Calculated properties

1. SnGeC<sub>2</sub>Si<sub>8</sub> [#8]: PET-OMat-S (machine-learned potential) transverse speed of sound in a polycrystal 3.860 km/s, elastic Debye temperature 490.1 K
2. Nb<sub>2</sub>VTaHf<sub>4</sub>N<sub>8</sub> [#42]: MACE-MPA-0 (machine-learned potential) transverse speed of sound in a polycrystal 3.589 km/s, elastic Debye temperature 534.4 K
3. monoclinic In2GaAlO6 [#8]: MACE-MPA-0 (machine-learned potential) transverse speed of sound in a polycrystal 3.243 km/s, elastic Debye temperature 464.8 K
4. Pb<sub>2</sub>Rb<sub>5</sub>Cs<sub>3</sub>Cl<sub>12</sub> [#155]: PET-MAD-S 1.6+D3(BJ) (machine-learned potential) transverse speed of sound in a polycrystal 1.579 km/s, elastic Debye temperature 160.3 K